At the band alignment in DD-RSH-CAM (as a correction to r2SCAN) level, a tetragonal Sr2BeSi2O7(201) slab (P-421m, tetragonal) (against: Si) (remark: about 1.1 eV less on a face of like energy) shows a barrier for holes from silicon by DD-RSH-CAM of 4.10 eV.